According to DFT-PBEsol, the band of the antisymmetric Si-O stretch of O bonded to C and Si (mixed with the O-C stretch of CH3 bonded to O; one mode per cell) at the reacting site after the step O-H* + SiPh(OMe)3 → O-SiPh(OMe)2* + MeOH on α-cristobalite SiO2(101) with 4.9 single silanols per nm² (1.6 nm² cell) (remark: not checked against measurements; another conformer than in r2SCAN+rVV10; the product may have lower forms) has a per-cell infrared absorption intensity for light polarized normal to the surface of 7.0 km/mol.